Calculated properties

crystal & system & method & remark & result \\
\hline
β-Si3N4(0001) with 6.0 OH and 6.0 NH per nm² & band of the symmetric Hf-N stretch of N bonded to two C and Hf (mixed with the rock of CH3 bonded to N; symmetric N-C stretch of CH3 bonded to N; one mode per cell) at the reacting site after the step O-H* + Hf(NMe2)4 → O-Hf(NMe2)3* + HNMe2, 1.5 nm² cell & DFT-PBEsol & the product may have lower forms & mean internuclear distance r of the bonds taking part in the stretch 2.009 Å \\
clean Mo(110) surface & band of the C-H stretch of CH3 bonded to Mo and Si (the higher in wavenumber of 2 such; 2 modes per cell) at the reacting site after the step SiMe3(NMe2) → SiMe3* + NMe2*, 1.1 nm² surface cell & DFT-PBEsol & the product may have lower forms & mean internuclear distance r of the bonds taking part in the stretch 1.104 Å \\
hydroxylated α-cristobalite SiO2(101) (single silanols, 4.9 OH/nm²) & band of the O-H stretch of hydrogen-bonded OH bonded to Hf and Si (one mode per cell) at the reacting site before the step O-HfCl3* + Me2NNH2 → O-HfCl2(NHNMe2)* + HCl (earlier: HfCl4 binds at O-H and loses Cl as HCl), 1.6 nm² surface cell & DFT-PBEsol & - & mean internuclear distance r of the bonds taking part in the stretch 0.998 Å \\
amorphous InGaZnO4 with 6.9 OH per nm² & band of the O-H stretch of OH bonded to two Zn (one mode per cell) at the reacting site before the step O-H* + HfCl4 → O-HfCl3* + HCl, 1.2 nm² cell & r²SCAN+rVV10 & one small patch, and a learned potential made the glass & mean internuclear distance r of the bonds taking part in the stretch 0.965 Å; bond-projected interatomic force constant in Cartesian coordinates 48.8 eV/Å² \\
Si(100)-(2×1), with one H on each dimer atom & band of the C-C stretch of CH3 bonded to C (mixed with the rock of CH3 bonded to C; the 2nd highest in wavenumber of 3 such; one mode per cell) at the reacting site after the step Si-H* + Mo(NtBu)2(NMe2)2 → Si-Mo(NtBu)2(NMe2)* + HNMe2, 1.2 nm² cell & r²SCAN+rVV10 & the product may have lower forms & mean internuclear distance r of the bonds taking part in the stretch 1.533 Å; bond-projected interatomic force constant in Cartesian coordinates 15.8 eV/Å²; contribution of the assigned motion to the band 48 % \\
amorphous HfO2 with 6.7 OH/nm² & band of the Hf-O stretch of O bonded to Hf and Mo (the lower in wavenumber of 2 such; one mode per cell) at the reacting site after the step O-H* + MoO2Cl2 → O-MoO2Cl* + HCl, 1.2 nm² surface cell & DFT-PBEsol & one small patch, and a learned potential made the glass; the product may have lower forms & mean internuclear distance r of the bonds taking part in the stretch 2.143 Å \\